Formula & System & Functional & Remark & Segregation energy from interstitial solution in bulk copper (negative when the solute is bound) [eV] \\
\hline
C at the Σ13 (431)[-111] symmetric tilt grain boundary in fcc Cu & substituting for Cu on the boundary plane, one solute atom per 0.98 nm² & r²SCAN & this method missed its lab check & -0.65 \\